Simulation summary

* Pt4Sc3YSb4 [No. 215]: GGA-PBEsol density 9.583 g/cm³, mean distance to the nearest neighbour 2.739 Å, lattice constant a 6.369 Å, mean distance from Y to its 4 nearest neighbours 2.817 Å, mean distance from Sc to its 4 nearest neighbours 2.739 Å
* TiW2C3 [No. 8]: r²SCAN density 11.91 g/cm³, mean distance to the nearest neighbour 2.168 Å, lattice constant a 7.546 Å, lattice constant b 2.929 Å, lattice constant c 5.859 Å, β of the conventional cell 103.5 °